Simulation summary

| Compound | Space group | Case | Method | Average volume per atom [Å³ per atom] |
|---|---|---|---|---|
| Nb54B | No. 123 | spin-unpolarized | r2SCAN meta-GGA | 17.9 |